crystal; symmetry; method; result; experiment
hexagonal GaTe; -; r²SCAN+rVV10, averaged at 300 K; average effective mass of holes 0.30 m₀; GaTe (monoclinic, C2/m): hole mass 1.34 m_e
ordered AlSb0.2As0.8; Imm2; r²SCAN+rVV10, averaged at 300 K; average effective mass of holes 0.35 m₀; -
Na2Al2O(BO3)2; P-3m1; a calculation of effective masses (r²SCAN on HSE06's structure, without spin-orbit coupling); "average effective mass of holes 1.67 m₀; m*_DOS,e 0.57 m₀; smallest principal value of the conduction-band effective mass tensor 0.53 m₀; electron effective mass in the heaviest direction 0.60 m₀; energy separation to the next conduction band at the CBM 2.92 eV; hole density-of-states effective mass 3.92 m₀"; -
coesite (SiO2); C2/c; r²SCAN, averaged at 300 K; average effective mass of holes 3.60 m₀; -
GePS; C2; r²SCAN+rVV10, averaged at 300 K; average effective mass of holes 1.94 m₀; -
AgAuBr2Cl2; C2/c; r²SCAN, averaged at 300 K; average effective mass of holes 3.25 m₀; -
LiCuHfS3; Cmc21; r²SCAN, averaged at 300 K; average effective mass of holes 0.72 m₀; -
alpha-GaO(OH); Pnma; r²SCAN, averaged at 300 K; average effective mass of holes 1.62 m₀; -
Mg2AsI; P63mc; r²SCAN, averaged at 300 K; average effective mass of holes 1.325 m₀; -
Ag2HgI4; I-4; r²SCAN+D4, averaged at 300 K; average effective mass of holes 0.95 m₀; -
CaSnN2; R-3m; a calculation of effective masses (r²SCAN on HSE06's structure, without spin-orbit coupling); "average effective mass of holes 0.78 m₀; m*_DOS,e 0.21 m₀; smallest principal value of the conduction-band effective mass tensor 0.21 m₀; electron effective mass in the heaviest direction 0.23 m₀; energy separation to the next conduction band at the CBM 2.30 eV; r²SCAN hole DOS mass m_dh 4.04 m₀"; -
potassium lutetium scandium sulfide K2LuScS4; P2/m; a calculation of effective masses (r²SCAN on HSE06's structure, without spin-orbit coupling); "average effective mass of holes 0.80 m₀; m*_DOS,e 1.34 m₀; smallest principal value of the conduction-band effective mass tensor 0.55 m₀; electron effective mass in the heaviest direction 1.18 m₀; energy separation to the next conduction band at the CBM 0.83 eV; hole density-of-states effective mass 1.60 m₀"; -